First-principles data

## Cd3Se2Te2Zn (C2)
HSE06 hybrid DFT results
computed minimum direct energy gap: 1.57 eV

## Ba2LaO6Sb (Fm-3m)
HSE06 hybrid DFT results
computed minimum direct energy gap: 5.91 eV
ρ_calc: 6.49 g/cm^3

## CCl2La2 (P-3m1)
HSE06 hybrid DFT results
computed minimum direct energy gap: 1.13 eV

## rubidium sodium copper sulfide (RbNaCu6S4) (Cmcm)
r2SCAN meta-GGA results
computed minimum direct energy gap: 0.70 eV

## ordered Cd0.5Zn0.5Te (R3m)
HSE06 hybrid DFT results
computed minimum direct energy gap: 1.69 eV

## AgAsCs2Se4 (Fddd)
HSE06 hybrid DFT results
computed minimum direct energy gap: 1.86 eV

## HgSe6Br2 (C2/m)
HSE06 hybrid DFT results
computed minimum direct energy gap: 1.96 eV

## rubidium potassium holmium fluoride (Rb2KHoF6) (Fm-3m)
HSE06 hybrid DFT results
remark: 4f levels left out
computed minimum direct energy gap: 8.33 eV

## lutetium orthotantalate (I4_1/amd)
r2SCAN meta-GGA results
computed minimum direct energy gap: 4.89 eV

## thallium barium selenide (Tl2Ba2Se3) (R-3m)
r2SCAN+rVV10 results
computed minimum direct energy gap: 2.07 eV

## CaCdSiS4 (I-4)
HSE06 hybrid DFT results
computed minimum direct energy gap: 4.43 eV

## Pb3BeO4 (P-3)
HSE06 hybrid DFT results
computed minimum direct energy gap: 3.57 eV
ρ_calc: 8.06 g/cm^3
energy above the convex hull of competing phases: 37 meV/atom

## FNSi (P3m1)
r2SCAN+rVV10 results
computed minimum direct energy gap: 5.93 eV

## lithium metaantimonate (R-3)
HSE06 hybrid DFT results
computed minimum direct energy gap: 5.23 eV
ρ_calc: 5.13 g/cm^3
energy above the convex hull of competing phases: 25 meV/atom

## FeHMnO4 (Pmn2_1)
r2SCAN+U results
computed minimum direct energy gap: 1.74 eV

## Ge2Lu3O14SbZn3 (P321)
HSE06 hybrid DFT results
computed minimum direct energy gap: 4.67 eV
computed Eg (with SOC): 4.56 eV
ρ_calc: 7.00 g/cm^3
energy above the convex hull of competing phases: 75 meV/atom